Calculated properties

## FeAlO3 (R3c)
r²SCAN+U, at 0 K, by one route results
Psp: 99.5 μC/cm²

## tetragonal TlInSe2
r²SCAN+rVV10, at 0 K, by one route results
Psp: 0 μC/cm²

## BiSeBr (Pnma)
r²SCAN+D4, at 0 K, by one route results
Psp: 0 μC/cm²

## Ge5P12Se5 (P2_1/m)
r²SCAN+rVV10, at 0 K, by one route results
Psp: 0 μC/cm²

## Bi2Ge4Se7 (Cm)
r²SCAN+D4, at 0 K, by one route results
Psp: 47.4 μC/cm²

## Bi8Fe5Cr3O24 (P1)
r²SCAN+U, at 0 K, by one route results
Psp: 61.8 μC/cm²

## BaPb3Fe2Nb2O12 (Pmn2_1)
r²SCAN+U, at 0 K, by one route results
Psp: 52.6 μC/cm²

## RbSbF4 (Ama2)
r²SCAN, at 0 K, by one route results
Psp: 48.7 μC/cm²

## KBiTi2O6 (P4mm)
r²SCAN, at 0 K, by one route results
Psp: 109.8 μC/cm²

## Pb4HfTi3O12 (I4mm)
r²SCAN, at 0 K, by one route results
Psp: 95.4 μC/cm²

## LiMnF3 (R3c)
r²SCAN+U, at 0 K, by one route results
Psp: 40.1 μC/cm²

## Y2Mo2O7 (I4_1/a)
r²SCAN+U, at 0 K, by one route results
Psp: 0 μC/cm²